Simulation summary

bare Ge(100), with buckled dimers (p(2×2)), surface Ge atom (bonded to 3 Ge, and to O of the adsorbate; 0.7 Å below the adsorbate-free surface's top heavy atom) beside intact adsorbed EtCOOH, coverage 0.78 per nm²
functional: r²SCAN ΔSCF on r²SCAN+rVV10 geometries
remark: a 3p hole stands in for the 3d one
BE(Ge 3d5/2) relative to E_vac of the surface prior to adsorption (single-line experimental calibration): 34.33 eV
germanium 3d5/2 core-electron binding energy shift (ΔCEBE) from the same level in the substrate: 0.53 eV
initial-state contribution to the substrate-referenced germanium 3d5/2 binding-energy shift: 0.34 eV
final-state contribution to the Ge 3d5/2 core-level shift relative to the substrate peak: 0.19 eV